DFT results

[r2SCAN+rVV10 on r2SCAN geometries] hexagonal Ru [P63/mmc, No. 194], (0001) cleavage with Cr replacing Ru atoms at the fracture plane, Γ_Cr = 3.95 nm⁻² (1 per 4 primitive 2D cells), cell charge q = 0, cleaved between atomic planes spaced by 2.13 Å (remark: the same calculation in r2SCAN missed its lab check; r2SCAN probably overstates the clean faces' magnetism): change in the relaxed work of separation per Cr atom (its segregation energy from the crystal to the new surface, negative if it embrittles) = -0.24 eV, relative change in the relaxed work of separation (from the pure crystal's) = -2.3 %